Calculated properties

r2SCAN + T-matrix and Boltzmann transport gives interstitial O in BN [F-43m] (neutral, 1e20 defects/cm³) (remark: this method missed its lab check) a lattice thermal conductivity reduction at 300 K of 49 % and an additional thermal resistivity at 300 K of 1.2 m K/kW.

HSE06 (partly with r2SCAN force constants) + T-matrix and Boltzmann transport gives a P-on-Si substitution (PSi) in 4H-silicon carbide [No. 186] (4H, Si(k) site, q = +1, defect concentration 1×10²⁰ cm⁻³, free-carrier scattering neglected, directionally averaged) (remark: the same calculation in r2SCAN missed its lab check on dopants that give free carriers; the defect's scattering is probably a little low) a lattice thermal conductivity reduction at 300 K of 4.1 % and an additional thermal resistivity at 300 K of 0.091 m K/kW.

HSE06 (partly with r2SCAN force constants) + T-matrix and Boltzmann transport predicts that a substitutional Ga atom (GaC) in diamond (carbon) (net charge -1 per defect, number density 1 x 10^20/cm^3, scattering by free charge carriers excluded) (remark: the same calculation in r2SCAN missed its lab check on dopants that give free carriers) has a lattice thermal conductivity reduction at 300 K of 76 % and an additional thermal resistivity at 300 K of 1.2 m K/kW.

r2SCAN + T-matrix and Boltzmann transport gives a bismuth atom occupying an aluminum lattice site in AlN (aluminum nitride) (charge state 0, defect concentration 1×10²⁰ cm⁻³, orientational average) (remark: this method missed its lab check) a lattice thermal conductivity reduction at 300 K of 72 % and an additional thermal resistivity at 300 K of 7.5 m K/kW.

PBEsol (partly with r2SCAN force constants) + T-matrix and Boltzmann transport predicts that a Si-on-N substitution (SiN) in gallium(III) nitride (GaN) (-1 charge state, 1 × 10²⁰ defects per cm³, excluding scattering by free carriers, isotropic average) (remark: the same calculation in r2SCAN missed its lab check on dopants that give free carriers; the defect's scattering is probably a little low; the change in the bonds probably reaches beyond the atoms calculated) has a lattice thermal conductivity reduction at 300 K of 48 % and an additional thermal resistivity at 300 K of 4.1 m K/kW.

PBEsol (partly with r2SCAN force constants) + T-matrix and Boltzmann transport gives the O vacancy in indium gallium zinc oxide (ZnInGaO₄) [No. 160] (ordered structure, O site coordinated by 1 Ga and 3 In, +2 charge state, electron-phonon scattering neglected, defect concentration 1×10²⁰ cm⁻³, directionally averaged) (remark: the same calculation in r2SCAN missed its lab check on dopants that give free carriers; the defect's scattering is probably a little low; the real, disordered material conducts heat much less well; probably a little high, from the phonon mesh; a lower structure may have been missed; this charge state may not be the stable one) a lattice thermal conductivity reduction at 300 K of 16 % and an additional thermal resistivity at 300 K of 8.2 m K/kW.

r2SCAN + T-matrix and Boltzmann transport gives Nb on Ga's site in zinc-blende GaAs [F-43m] (neutral, 2 unpaired electrons, 1e20 defects/cm³) (remark: this method missed its lab check; leaves out scattering by the defect's spin or reorientation) a lattice thermal conductivity reduction at 300 K of 26 % and an additional thermal resistivity at 300 K of 8.4 m K/kW.

r2SCAN + T-matrix and Boltzmann transport gives a P-on-O substitution (PO) in monoclinic gallia (P off-center from the threefold O site adjoining two tetrahedrally coordinated Ga, charge state +1, at 1×10²⁰ defects cm⁻³, direction-averaged, excluding scattering by free carriers) (remark: this method missed its lab check on dopants that give free carriers; the defect's scattering is probably a little low; probably a little high, from the phonon mesh) a lattice thermal conductivity reduction at 300 K of 21 % and an additional thermal resistivity at 300 K of 14 m K/kW.

HSE06 (partly with r2SCAN force constants) + T-matrix and Boltzmann transport gives a Sb-on-Ge substitution (SbGe) in zinc blende Ge₀.₅Si₀.₅ (ordered structure, +1 charge state, defect concentration 1×10²⁰ cm⁻³, electron-phonon scattering neglected) (remark: the same calculation in r2SCAN missed its lab check on dopants that give free carriers; the real, disordered material conducts heat much less well) a lattice thermal conductivity reduction at 300 K of 40 % and an additional thermal resistivity at 300 K of 5.1 m K/kW.

r2SCAN + T-matrix and Boltzmann transport predicts that Cu on Al's site in α-Al2O3 [R-3c] (charge -2, Cu relaxed off the site, no free-carrier scattering, 1e20 defects/cm³, averaged over directions) (remark: this method missed its lab check on dopants that give free carriers; the defect's scattering is probably a little low; may not be converged in the phonon mesh) has a lattice thermal conductivity reduction at 300 K of 28 % and an additional thermal resistivity at 300 K of 9.9 m K/kW.

r2SCAN + T-matrix and Boltzmann transport predicts that a Cl-on-As substitution (ClAs) in zinc blende boron arsenide (charge q = 0, 2S = 2, n_def = 1×10²⁰ cm⁻³) (remark: this method missed its lab check; leaves out scattering by the defect's spin or reorientation) has a lattice thermal conductivity reduction at 300 K of 91 % and an additional thermal resistivity at 300 K of 6.8 m K/kW.

HSE06 (partly with r2SCAN force constants) + T-matrix and Boltzmann transport gives interstitial C (Cᵢ) in magnesia (MgO) (charge q = 0, 2S = 2, n_def = 1×10²⁰ cm⁻³) (remark: the same calculation in r2SCAN missed its lab check; leaves out scattering by the defect's spin or reorientation) a lattice thermal conductivity reduction at 300 K of 27 % and an additional thermal resistivity at 300 K of 6.8 m K/kW.